Computed values

Compound  Symmetry  System  Method  Remark  Result
Ba2MgAu4Si3  P-4m2  -  DFT-r2SCAN  -  lattice parameter a 4.565 Å; unit-cell parameter c 10.51 Å
Mg2Ga  P63/mmc  In substituting for Mg, 1 in 36  DFT-r2SCAN  -  lattice parameter a 3.185 Å; unit-cell parameter c 14.01 Å; average of the 12 shortest interatomic distances from the doping site 3.111 Å; per-atom volume change ΔV/V0 1.135 %
Cd2OSe  I-42d  -  DFT-r2SCAN  -  lattice parameter a 5.623 Å; unit-cell parameter c 11.01 Å; mass per unit volume 6.103 g cm⁻³; ⟨dNN⟩ 2.328 Å; average distance between Se and its 4 nearest neighbours 2.655 Å
ZrTiNb2Ge2  Fmm2  -  DFT-r2SCAN  doubtful: the k-mesh, or the interpolation on it, may be too coarse  lattice parameter a 5.397 Å; unit-cell parameter b 5.408 Å